Simulation summary

tetragonal AgGaS2; PBEsol; unit-cell edge length a: 5.650 Å; unit-cell parameter c: 10.49 Å; density: 4.795 g/cm³; mean nearest-neighbour (NN) spacing: 2.340 Å; shortest interatomic distance: 2.287 Å; vs expt.: a = 5.755 Å, density 4.72 g/cm³ (chalcopyrite, X-ray)
In2Ga2Se3Te (P3m1, #156), antimony dopant on a tellurium site, sublattice concentration 1/4; PBE+D3(BJ); unit-cell edge length a: 3.931 Å; unit-cell parameter c: 16.75 Å; average distance from the dopant site to its 3 nearest neighbors: 2.839 Å; atomic volume change ΔΩ/Ω_0: -0.719 %
CaCo2As2 (I4/mmm, #139), germanium dopant on an arsenic site, x_Ge = 25%; PBE; unit-cell edge length a: 4.017 Å; unit-cell parameter c: 10.24 Å; average distance from the dopant site to its 4 nearest neighbors: 2.342 Å; atomic volume change ΔΩ/Ω_0: -0.470 %
ordered Si0.5Ge0.5 (P3m1, #156), carbon dopant on a germanium site (next to 3 Ge and 1 Si), sublattice concentration 1/27; PBE; unit-cell edge length a: 3.942 Å; unit-cell parameter c: 9.620 Å; average distance from the dopant site to its 4 nearest neighbors: 2.079 Å; atomic volume change ΔΩ/Ω_0: -2.341 %
VGe3 (Pm-3n, #223); PBEsol; unit-cell edge length a: 5.015 Å
BaGa2H2 (P-3m1, #164), fluorine dopant on a hydrogen site, sublattice concentration 1/12; PBE; unit-cell edge length a: 4.563 Å; unit-cell parameter c: 5.000 Å; mean separation between the doped site and its nearest neighbour (NN): 2.136 Å; atomic volume change ΔΩ/Ω_0: 1.708 %
PbF2 (R-3m, #166), -3% biaxial strain in the (111) plane; PBEsol; unit-cell edge length a: 4.041 Å; unit-cell parameter c: 10.57 Å
Mg4SnPbO8 (F-43m, #216); PBE; unit-cell edge length a: 8.753 Å
CuPt-ordered Ga0.5Al0.5As (R3m, #160), tellurium dopant on an arsenic site (next to 3 Al and 1 Ga), sublattice concentration 1/14; LDA; unit-cell edge length a: 4.010 Å; unit-cell parameter c: 19.68 Å; average distance from the dopant site to its 4 nearest neighbors: 2.679 Å; atomic volume change ΔΩ/Ω_0: 2.369 %
HfSnSe2Te2 (Pm); PBE+D3(BJ); unit-cell edge length a: 6.465 Å; unit cell dimension b: 3.801 Å; unit-cell parameter c: 6.959 Å; density: 6.898 g/cm³; mean nearest-neighbour (NN) spacing: 2.744 Å; ∠(a, c) of the conventional cell: 90.61 degrees
NiAl (R-3m, #166); PBEsol; unit-cell edge length a: 2.701 Å; unit-cell parameter c: 11.58 Å; density: 5.833 g/cm³; mean nearest-neighbour (NN) spacing: 2.482 Å; shortest interatomic distance: 2.482 Å; vs expt.: NiAl (Pm-3m): density 5.86 g/cm³
GaAl2As3 (I-4m2); PBEsol; unit-cell edge length a: 4.024 Å; unit-cell parameter c: 17.04 Å; density: 4.195 g/cm³; mean nearest-neighbour (NN) spacing: 2.460 Å; shortest interatomic distance: 2.459 Å